Calculated properties

C diffusion along the coincidence interface of Mo(110) with two sheets of graphene, cell matching 16:22, misorientation 6.2°, strain on graphene -0.1%/-2.6%; RPBE+D4 (remark: the same calculation in r2SCAN missed its lab check; an idealized interface; some host atoms leave their sites in the lowest form; its electronic state is unsure; its dispersion energy is unsure); migration barrier of the interstitial C (along [-111]): 1.50 eV; migration barrier of the interstitial C (along [1-12]): 1.50 eV
exit-channel complex of the gas-phase InF3 + Si2Cl6 → In(SiCl3)F2 + SiCl3F silylation, spin multiplicity 1; ωB97X-D3(BJ); Si-F distance (bond that the reaction forms): 1.62 Å; Si-F Mayer bond order (bond that the reaction forms): 1.00
W2N in I41/amd, free-standing 0.64 nm thick (100) film, 3 atomic layers; r2SCAN; relaxed interlayer spacing (layers 1 and 2 from the top): 2.130 Å; relaxed interlayer spacing (layers 2 and 3 from the top): 2.130 Å
amorphous oxide of In and Zn in the atomic ratio 1:2, Zn atom (bonded to 4 O; 3.93 Å from the defect) at interstitial H (charge +1; as a hydroxyl; nearest metals Zn at 2.4 Å, Zn at 2.4 Å, Zn at 2.5 Å, Zn at 2.6 Å and In at 2.6 Å); LAK on r2SCAN geometries (remark: such values missed their lab check; a learned potential made the glass); quadrupole coupling C_Q of ⁶⁷Zn: 6.9 MHz
hexagonal rhenium in P63/mmc, freestanding [0001]-oriented nanowire, 0.46 nm in diameter,, 5 atoms per period; PBEsol on rescaled r2SCAN geometries (remark: the relaxation wasn't fully converged); largest atomic magnetic moment: 0.38 μB; lowest atomic magnetic moment (negative if opposed to the largest): -0.05 μB; net sum of the atomic magnetic moments (per 5-atom cell): 0.74 μB
Br at the Σ5 (210)[001] symmetric tilt grain boundary in bcc Mo, one solute atom per 0.89 nm²; PBEsol (remark: the same calculation in r2SCAN missed its lab check); segregation energy from a substitutional site in bulk Mo (negative if bound) (most stable site): -1.69 eV
amorphous mixed oxide of indium, gallium and zinc in the atomic proportions 3:1:1, O atom (bonded to 1 In and 2 Ga; 3.95 Å from the defect) at an O vacancy holding two H (charge +2; as one H on metal and a hydroxyl; the missing O was bonded to 1 In and 2 Ga; nearest metals Ga at 1.9 Å, Ga at 2.2 Å, In at 2.8 Å, In at 3.4 Å and In at 3.5 Å); r2SCAN (remark: such values missed their lab check; a learned potential made the glass); quadrupole coupling C_Q of ¹⁷O: 3.95 MHz; field-gradient asymmetry η: 0.86
gas-phase dissociative electron attachment e⁻ + Ni(MeCp)F → Ni(MeCp)⁻ + F; CCSD(T)//ωB97X-D3(BJ) (remark: not checked against measurements; a ground state's spin is unsure); thermochemical threshold energy at 0 K: 4.55 eV